When CrO9P3 in Cc is calculated with derived from Berry phases under strain for piezoelectricity (r2SCAN+U, with HSE06's ε∞), the clamped-film sensing figure of merit is 2.0 GV/m.